Calculated properties

r2SCAN run on trigonal Mg9Se8I2 (space group P-3m1) finished: density = 4.24 g/cm³, energy above competing phases = 35 meV/atom, cohesive energy = 3.41 eV/atom
r2SCAN run on orthorhombic Li4ZnO3 (space group Imm2) finished: density = 3.14 g/cm³, energy above competing phases = 29 meV/atom, cohesive energy = 3.93 eV/atom
r2SCAN run on tetragonal Sr2Sb (space group I4/mmm) finished: computed band gap = 0.00 eV
PBEsol with the coupling to phonons run on tetragonal Rb3Nb2O6 (space group I4/mmm) finished: Sommerfeld coefficient γ = 6.75 mJ/(mol K²)
r2SCAN run on tetragonal Y2CoIn8 (space group P4/mmm) finished: density = 7.61 g/cm³, energy above competing phases = -2 meV/atom, cohesive energy = 3.31 eV/atom, states at Fermi level = 0.37 per eV per atom
r2SCAN run on monoclinic IrSi2As3 (space group P21/m) finished: formation energy = -0.20 eV per atom
PBEsol run on rhombohedral Sc2CuZn3 (space group R-3m) finished: logarithmic mean energy of the phonons that couple = 15.0 meV, London penetration depth without defects = 56 nm, coherence length without defects = 645 nm, product of λ and the phonons' mean square energy = 132 meV², thermodynamic critical field at 0 K = 7 mT
r2SCAN run on rhombohedral KSrF3 (space group R3c) (remark: without LO-TO splitting) finished: highest zone-center phonon = 396 cm⁻¹
r2SCAN run on tetragonal Hf2CuH3 (space group P4/nmm) finished: formation energy = -0.43 eV per atom
the Bethe-Salpeter equation (on r2SCAN's bands) run on rhombohedral Y(NH2)3 (space group R3c) finished: binding energy of the lowest singlet exciton by the Bethe-Salpeter equation = 0.784 eV, height of the first bright exciton above the lowest singlet = 0.000 meV, separation of the lowest singlet from the first that isn't dark = 0.000 meV, total oscillator strength of the first bright exciton = 2.18 per nm³, best-polarised oscillator strength of the first bright exciton = 6.5 per nm³, height of the lowest singlet exciton above the lowest triplet = 104.5 meV
PBEsol run on Ti4C (space group R-3m) finished: phonon-limited resistivity at 300 K = 43.9 μΩ cm
r2SCAN run on cubic YPt5 (space group F-43m) finished: formation energy = -0.67 eV per atom